DFT results

## intermetallic Hf4CuZn in P4/mmm, (110)-oriented surface, 4.5 Å slab
PBEsol results
electronic DOS in a window of about ±0.2 eV centered on the Fermi energy: 1.305 states/eV per atom

## intermetallic CaLa4Au5 in P4/mmm
optB88-vdW results
electronic DOS in a window of about ±0.2 eV centered on the Fermi energy: 0.856 states/eV per atom

## intermetallic Au3GaSn in P21/m
r2SCAN results
electronic DOS in a window of about ±0.2 eV centered on the Fermi energy: 0.329 states/eV per atom

## intermetallic CoAg2Al2 in I4mm, (100)-oriented surface, 11.8 Å slab
r²SCAN+rVV10 results
electronic DOS in a window of about ±0.2 eV centered on the Fermi energy: 0.367 states/eV per atom
spin polarization around the Fermi energy: -12.61 %
largest atomic spin magnetic moment: 1.822 μB